Compound, Symmetry, Functional, Result
orthorhombic Sr4Mn4O11, Amm2, DFT-PBEsol, net spin moment 0.0 μB/atom
hexagonal Mg2PtSi, P6_3/mmc, DFT-r2SCAN, bulk modulus B0 108 GPa